DFT results

Q: What does VASP (PBEsol, Makov-Payne) give for fourfold vacancy in HfO2, 5 nm on 3.5 nm of SiO2?
A: The binding energy is 0.000 eV, the memory window is 3.07 V, the log10 of the retention time in s is 9.85 and the log10 of the erase time in s is -0.856.